Computed values

Within DFT (r2SCAN), Al₇P₂As₂Sb₃ [R3m] is found to have a crystal density of 3.654 g/cc, an average nearest-neighbor distance of 2.476 Å, a lattice constant a of 4.122 Å, a cell length c of 70.97 Å and a mean Al-site bond distance (CN = 4) of 2.531 Å.